DFT results

CsNaMgPb (space group Ama2), -0.75% uniaxial strain along [001] by PET-OMat-S (machine-learned potential) -> volume 42.0 Å3/atom